Computed values

* dangling bond on an N atom bonded to two Si atoms close to the interface of nitrided SiO₂ with Si(110), distance from interface 2 into the Si: 0.2 Å: TASK (remark: one site in one model; one charge is only metastable; the defect moves or rebonds away from this site; the same calculation in HSE06 failed its lab check) ε(0/-1) − E_VBM, Si 1.13 eV